Simulation summary

1. K4FeCrO8 (potassium iron chromium oxide) [Cm, no. 8]: r²SCAN+U (remark: the magnetic order is undecided) largest atomic moment 1.43 μB, magnetisation 0.00 T, lead of parallel spins over the best other order 0.0 meV per magnetic atom
2. 2H-AuAlO2, (10-10) slab, against: TiO2: r²SCAN+rVV10 semilocal ionisation energy 5.17 eV, semilocal electron affinity 4.18 eV
3. Li2Al3AsO8 [R-3m, no. 166], (01-12) slab: DFT-r2SCAN surface energy 1.39 J/m2
4. Mg2RuH6 (magnesium ruthenium hydride) [Fm-3m, no. 225], point defect Li_Mg: the study of a defect (r²SCAN, against HSE06's band edges) defect's formation energy in mid-gap, under the growth that favours it 1.11 eV
5. LuGeSbO6 [P312, no. 149]: DFT-r2SCAN net magnetic moment 0.00 μB/atom
6. NbAs2 [C2/m], (10-1) surface: DFT-r2SCAN surface energy 1.06 J/m2
7. IrCu4Zn intermetallic [Cmmm, no. 65]: DFT-PBE formation energy -0.02 eV/atom
8. NaCuTe (sodium copper telluride) [P6_3/mmc, no. 194], (10-12) slab: r²SCAN+rVV10 surface energy 0.51 J/m2